DFT results

crystal & symmetry & theory & splitting of the conduction edge between the spins [eV] \\
\hline
Cu5O2(AsO4)2 & P-1 & r2SCAN+U & 0.00 \\